Calculated properties

At the r2SCAN level, Sr<sub>3</sub>Au<sub>4</sub>Al<sub>4</sub> (No. 71) shows a ⟨q<sub>Bader</sub>⟩(Sr) of 1.36 e, a ⟨q<sub>Bader</sub>⟩(Au) of -2.26 e and a ⟨q<sub>Bader</sub>⟩(Al) of 1.24 e.